Simulation summary

r2SCAN+rVV10 run on Sr₂N(011̄11) surface in R3̄m, #166, top layer Sr, then Sr, N and Sr finished: work function = 2.6 eV
r2SCAN run on Hf₅N₂(331) surface in C2/c, #15, top layer Hf₅N₂, then Hf₅N₂ finished: surface energy = 2.3 J/m2
r2SCAN run on Ba₆Y₂W₃O₁₈(101̄4) surface in R3̄m, #166, top layer Ba, then O finished: surface energy = 0.9 J/m2
r2SCAN+rVV10 with HSE06 band edges run on CsYCdSe₃ in Cmcm, #63, cadmium-on-cesium antisite defect finished: zero phonon line (hole capture at charge 0) = 1.66 eV, relaxation energy (hole capture at charge 0) = 1.09 eV, emission peak if radiative (hole capture at charge 0) = 0.57 eV, emission width at 300 K (hole capture at charge 0) = 0.56 eV